DFT results

We ran rev-vdW-DF2 on an ordered monolayer of the amine C18H39N (R-NH2 → RNH2*, R = octadecyl) on adsorbate-free Ti(0001) surface (3.85 molecules per nm², 2 per cell) (remark: not checked against measurements; r2SCAN+rVV10's magnetism here may be an artefact; without spin, though the layer may be magnetic) and found that its reaction energy per molecule (from the uncoated surface and the gas, negative if favourable) is -2.60 eV and its reaction energy per area (from the uncoated surface and the gas, negative if favourable) is -10.0 eV/nm².
When the reaction SiOC(CF3)(CHC(CF3)(O))* → hfac* + Si* on Rh(100) (hfac: hexafluoroacetylacetonate) is calculated with optB88-vdW//rev-vdW-DF2 (remark: not checked against measurements), the reaction energy (each species adsorbed separately) is -0.29 eV.
When Tl-doped 4H-SiC (P6₃mc, 1.3×10²¹ cm⁻³, 2.78% of C sites substituted) (periodic array of neutral dopants, site beside 4 Si (hexagonal), at the undoped r2SCAN lattice, site symmetry 3m, no spin-orbit coupling) is calculated with HSE06 on r²SCAN geometries (remark: not checked against measurements; another form is close in energy, and other methods may prefer it), the theoretical change in the band gap on doping (between the host-like band edges) is 0.202 eV.
When an O vacancy with added Cl near the interface of Si4O5N2 on Si(001) (0.3 Å into the amorphous Si4O5N2 from interface 1) is calculated with HISS (remark: one site in one model; shallow levels aren't counted; the passivant doesn't stay bonded at the defect; its depth differs with its charge), the stable charge with the Fermi level at the VBM of Si is 1 e and the stable charge with the Fermi level at the CBM of Si is -1 e.
When the band of the symmetric As-H stretch of AsH2 bonded to Ge (one mode per cell) at the reacting site after the step AsH3(g) → AsH2* + H* (at the two atoms of one dimer (bare Ge and bare Ge)) on bare germanium (001) surface with a 2×1 reconstruction (2.6 nm² cell) is calculated with rev-vdW-DF2 (remark: not checked against measurements; the product may have lower forms), the infrared intensity (per cell, field normal to the surface) is 0.4 km/mol.
We ran HSE06 on r²SCAN+rVV10 geometries on zinc blende Zn0.67Mg0.33O doped with In on 8.33% of cation sites, charge-compensated by cation vacancies on 4.17% of cation sites (stress-free, one quasi-random Zn26Mg16In4O48 cell) (remark: not checked against measurements) and found that its energy relative to the wurtzite phase is 47.2 meV per formula unit.
When the gas-phase reaction SnH2Cl2 + H2 → SnH3Cl + HCl is calculated with transition-state theory with Eckart tunneling on ωB97M-V//ωB97X-D3(BJ) (remark: this method missed its lab check on rates), the log10 of the reaction probability per collision (100 °C, high-pressure limit) is -27.7, the log10 of the reaction probability per collision (200 °C, high-pressure limit) is -22.5, the log10 of the reaction probability per collision (300 °C, high-pressure limit) is -19.2 and the log10 of the reaction probability per collision (400 °C, high-pressure limit) is -16.8.
We ran optB88-vdW//rev-vdW-DF2 on Ir(CH2CCH2)(CO)3 adsorbed on CH3C-precovered Ir(111) with 6.2 CH3C per nm² (1.61 nm² cell) (remark: the same calculation in rev-vdW-DF2 missed its lab check on clean surfaces; an adsorbed state may be short-lived) and found that its formation energy (against Ir(s), CH4(g), H2O(g) and H2(g)) is 7.85 eV and its change in adsorption energy from the clean surface (positive if weaker) is 2.03 eV.